With r2SCAN+rVV10//rev-vdW-DF2, we obtain for the reaction CH3NC(CH)O* → CH3NC(C)O* + H* on Ru(10-11) (remark: the same calculation in rev-vdW-DF2 missed its lab check) an activation barrier from the adsorbed reactant of 0.50 eV.